DFT results

Task: estimate the LAK on r²SCAN geometries result for an O atom (of a hydroxyl; neighbours In at 2.10 Å (which has 6 O), In at 2.20 Å (5 O), In at 2.32 Å (6 O); H at 0.973 Å; 0.97 Å from the defect) at interstitial H (charge +1; as a hydroxyl; nearest metals Zn at 2.3 Å, In at 2.5 Å, In at 2.5 Å, In at 2.7 Å and In at 2.8 Å) in amorphous In-Zn-O with In:Zn = 1:3 (remark: such values missed their lab check; a learned potential made the glass).
Answer: quadrupole coupling C_Q of ¹⁷O -6.33 MHz and field-gradient asymmetry η 0.36

Q: What does ωB97M-V//ωB97X-D3(BJ) give for gaseous Co(iPr-amd)2 (name: bis(N,N'-diisopropylacetamidinato)cobalt) (remark: the ion is at best metastable)?
A: The Co 3d share of the extra electron's orbital in the relaxed anion is 84 %, the Co 4s share of the extra electron's orbital in the relaxed anion is 10 % and the root-mean-square radius of the extra electron's orbital in the relaxed anion is 1.2 Å.

Q: What does transition-state theory with Eckart tunneling on r²SCAN-D4//ωB97X-D3(BJ) give for the gas-phase proton-transfer reaction PtClF(CO)₂ + HF → PtF₂(CO)₂ + HCl (remark: the same calculation in ωB97M-V missed its lab check on rates)?
A: The log10 of the rate constant in cm³ molecule⁻¹ s⁻¹ (100 °C, high-pressure limit) is -22.7, the log10 of the rate constant in cm³ molecule⁻¹ s⁻¹ (200 °C, high-pressure limit) is -20.7, the log10 of the rate constant in cm³ molecule⁻¹ s⁻¹ (300 °C, high-pressure limit) is -19.4 and the log10 of the rate constant in cm³ molecule⁻¹ s⁻¹ (400 °C, high-pressure limit) is -18.5.

Q: What does rev-vdW-DF2//r²SCAN+rVV10 give for the reaction Al* + 3 F* + Zn(C2H5)2(g) → Al vacancy + AlF2(C2H5)(g) + ZnF(C2H5)(g) at a top Al atom (originally bonded to 6 F) on (011̄2) surface of α-AlF₃ at its hexacoordinate site (simulation cell with a 1.92 nm² cross-section parallel to the surface) (remark: r2SCAN+rVV10 missed its lab check on which materials etch)?
A: The overall reaction energy per atom removed is 5.30 eV.

Task: estimate the r²SCAN on HSE06 geometries result for a Si-on-C antisite defect paired with a F interstitial in 4H-silicon carbide in P6₃mc, hexagonal (4H polytype, charge 0, spin 1/2, on the hexagonal site of C, about Cs symmetry, nucleus: Si with 3 C at 1.84 to 1.91 Å, 1 F at 2.07 Å and 1 Si at 2.22 Å, 2.22 Å from the atom with the most spin) (remark: this charge is never the stable one).
Answer: net spin on the atom (in its Voronoi cell) 0.078 electrons

Q: What does r²SCAN give for B on Al's site next to O on N's site in wurtzite AlN in P63mc (charge -1, C1 but nearly Cs symmetry, atom: the defect's B, with 3 N and 2 Al as neighbours)?
A: The single-atom (Einstein) wavenumber (stiffest axis, with all other atoms held) is 703 cm-1, the single-atom (Einstein) wavenumber (middle axis, with all other atoms held) is 604 cm-1 and the single-atom (Einstein) wavenumber (softest axis, with all other atoms held) is 572 cm-1.

Q: What does PBEsol on HSE06 geometries give for an As-on-Si substitution paired with a Hf-on-Si substitution in quartz (silica) in P3₂21, trigonal (charge 0, spin 1/2, about C1 symmetry, nucleus: Hf with 5 O at 1.91 to 2.84 Å, part of the defect, 3.24 Å from the atom with the most spin) (remark: this charge is never the stable one; the isotropic part lacks core polarization)?
A: The isotropic ¹⁷⁷Hf hyperfine coupling a is 2.67 MHz and the axial ¹⁷⁷Hf hyperfine coupling b (A∥ = a + 2b) is 0.27 MHz.

Q: What does HSE06-D3(BJ)//r²SCAN+rVV10 give for the reaction C2H5* + H* → C2H6(g) (recombinative desorption) at two top atoms that face each other across a trough (In-C2H5 and As-H) on otherwise clean InAs(110) (1.57 nm² cell) (remark: not checked against measurements)?
A: The reaction energy (to the separated products) is -0.76 eV, the reaction energy (to the adsorbed products, before desorption) is -1.09 eV and the desorption energy of the gaseous product is 0.33 eV.

Q: What does HISS give for a N-on-O substitution in B1 magnesium oxide (overall spin moment 1 μB when the defect charge is 0, 0 μB when it is -1) (remark: such values missed their lab check)?
A: The effective phonon energy (charge 0, along the 0/-1 configuration coordinate) is 64 meV, the relaxation energy (charge -1, from the geometry of charge 0) is 1.40 eV, the Huang Rhys factor (charge -1, from the geometry of charge 0) is 19, the effective phonon energy (charge -1, along the 0/-1 configuration coordinate) is 67 meV and the emission width at 0 K (electron capture at charge 0) is 0.75 eV.

Task: estimate the r²SCAN+rVV10 result for the etch step HBr(g) → Br (on 1 Hf) + H (on 1 O), with the surface's H-O formed, and O-H parted (HBr splitting its H-Br bond, starting over Hf and O) on hydroxylated monoclinic HfO2(-111), with 2.3 terminal OH and 2.3 bridging OH per nm² (1.31 nm² cell) (remark: not checked against measurements; no saddle was found; the barrier from the intact adsorbed state is unknown).
Answer: activation barrier (from the start of the path) 0.00 eV

Task: estimate the optB88-vdW//rev-vdW-DF2 result for the reaction Cu(dmap)2* → Cu(CH3N(CH3)CH2C(CH3)O)(dmap)* + H* on Al-terminated θ-CuAl2(001) precovered with 16.4 H per nm² (1.83 nm² cell, dmap: 1-dimethylamino-2-propoxide) (remark: the same calculation in rev-vdW-DF2 missed its lab check on clean surfaces' barriers; the saddle has no imaginary mode on a rigid slab; the surface itself rearranges; the layer rearranges into a higher form than its reference, and a lower one may exist; may include a further rebuilding of the surface).
Answer: energy of the transition state relative to the gas-phase reactant -1.76 eV

Q: What does RPBE ΔSCF on r²SCAN+rVV10 geometries give for a surface N atom (bonded to 3 Ti, and to Si of the adsorbate; 0.1 Å above the adsorbate-free surface's top heavy atom) beside the adsorbed product of the step N-H* + SiH(NMe2)3 → N-SiH(NMe2)2* + HNMe2 on (111)-oriented TiN with one NH on every N site of the next growth layer (coverage 1.08 × 10¹⁴ cm⁻²) (remark: its lab check passed, but had no case like this; an idealized termination; the product may have lower forms)?
A: The core-level N 1s binding energy (from the Fermi level, calibrated to one measured line) is 396.41 eV and the core-level N 1s binding-energy shift (relative to the substrate's own line) is -0.81 eV.

Q: What does DD-r²SCAN give for Sn on In's site next to Zn on Ga's site in InGaZnO4 in P2/m (with its cations ordered, on the In site with 6 O neighbours at a mean 2.19 Å, net spin 1 μB at charge +1 and 0 μB at charge 0) (remark: the carrier changes its orbital on the way; such barriers missed their lab check, and real ones can be far lower)?
A: The classical capture barrier from the configuration-coordinate curves (electron capture at charge +1) is 0.65 eV, the Marcus capture barrier (electron capture at charge +1) is 0.89 eV and the Marcus capture barrier (hole capture at charge 0) is 0.00 eV.

Q: What does r²SCAN on r²SCAN+rVV10 geometries give for a Mo atom (bonded to 5 Cl, and to Si and Co of the surface) of intact adsorbed MoCl5 on bare CoSi2(111), ending in a Si-Co-Si trilayer (coverage 0.91 per nm²) (remark: at best metastable, as a reacted form is lower)?
A: The Bader charge of Mo (ground state) is 1.44 e, the Bader charge of Mo (with the core hole, counting its charge) is 1.07 e, the local spin moment of Mo (ground state) is 2.17 μB, the local spin moment of Mo (with the core hole) is 1.54 μB and the adsorbate's gain of Bader electrons with the core hole (which overstates the charge transfer) is 1.16.

Task: estimate the r²SCAN+rVV10 result for tetragonal SrTiO₃(001) (SrO termination), clean at the outset, carrying 9.9 adsorbed HBr per nm² (simulation cell with a 1.21 nm² cross-section parallel to the surface) (remark: a lower structure may exist; a rebuilt layer, which a real surface needn't reach; from a provisional projection).
Answer: mean ICOHP of the intact back bonds to Sr, Ti before the modification (surface O bonded to 1 H of the added atoms) -2.69 eV and mean ICOHP of the intact back bonds to Sr, Ti after the modification (surface O bonded to 1 H of the added atoms) -2.01 eV

Task: estimate the LAK with a full core hole on r²SCAN geometries result for an O atom (neighbours Ga at 1.93 Å (which has 5 O), In at 2.11 Å (6 O), In at 2.18 Å (5 O); 1.87 Å from the defect) at an O vacancy (charge +2; the missing O was bonded to 3 In and 1 Ga; nearest metals Ga at 2.1 Å, In at 2.2 Å, In at 2.6 Å, In at 2.6 Å and Ga at 3.3 Å) in amorphous In-Ga-O with In:Ga = 2:1 (remark: such values missed their lab check; a learned potential made the glass).
Answer: shift of the onset of the O K-edge absorption (relative to the same atom without the defect) -0.22 eV and shift of the centroid of the O K-edge absorption (relative to the same atom without the defect) 0.00 eV